Computed values

We ran PBEsol+SOC on Fe4YMg (space group F-43m) and found that its electronic DOS in a window of about ±0.2 eV centered on the Fermi energy is 1.109 states/eV per atom, its maximum local spin moment is 2.216 μ_B and its max. abs. orbital moment on a single atom is 0.058 μ_B.
We ran PBEsol on Cu3AuInSn (space group P3m1) and found that its electronic DOS in a window of about ±0.2 eV centered on the Fermi energy is 0.333 states/eV per atom, its polarization-averaged intraband plasma energy is 6.888 eV, its in-plane Drude plasma frequency is 7.141 eV, its c-axis unscreened plasma energy is 6.352 eV, its ρ_0λ averaged over transport directions is 10.27 10⁻¹⁶ Ω m² and its basal-plane ρλ is 9.559 10⁻¹⁶ Ω m².